DFT results

Cd₁₂Zn₃PdTe₁₆ in I4̄2m, No. 121; r²SCAN+rVV10; net moment 0.0 μB/atom
Na₆Sr₁₈FeRu₅O₃₆ in P3̄, No. 147; DFT-r2SCAN; energy of formation -2.4 eV/atom
Zn8In7BP8S8 in R3m, no spin; B3LYP; calculated band gap 1.8 eV
Re₂Rh(311) surface in Cmcm, No. 63; RPA, on RPBE's structures; adsorption energy of OH in the RPA -0.85 eV
YPt2Al2 in P4/nmm; DFT-r2SCAN; volume 18 Å³/atom
FeV₂O₆ in C2/c, No. 15; r²SCAN+U; calculated band gap 1.3 eV
NbCrSi(101̄1) surface in P6̄2m, No. 189; DFT-r2SCAN; surface energy 2.5 J/m2
Ba₃Hf₂O₇(001) surface in I4/mmm, No. 139; DFT-r2SCAN; ionization energy 3.9 eV
Co₂Ir in Cmcm, No. 63, spin-unpolarized; r²SCAN+rVV10; volume 11 Å³/atom
Mn₃Al₉Ge in P6₃/mmc, No. 194; DFT-r2SCAN (remark: the magnetic order is undecided); net moment 0.0 μB/atom
CoMn₂Ti₂S₈ in C2/m, No. 12; DFT-r2SCAN; largest atomic moment 3.50 μB; magnetisation 0.46 T; size of the spin polarisation at Fermi level 100 %; lead of parallel spins over the best other order 11 meV per magnetic atom
magnesium aluminate spinel, atoms: as cut; G0W0@r²SCAN; calculated band gap by G0W0 8.83 eV